DFT results

With DFT (PBEsol), we obtain for interstitial H at the asymmetric 52.2° grain boundary (3 -4 0)/(2 -11 10) (Σ75) in fcc Cu (site ranked 2 of 151 from the most stable by a learned potential, 1.04 solute atoms per nm²) (remark: not checked against measurements) a segregation energy from its most stable site in bulk Cu (negative if bound) of -0.23 eV.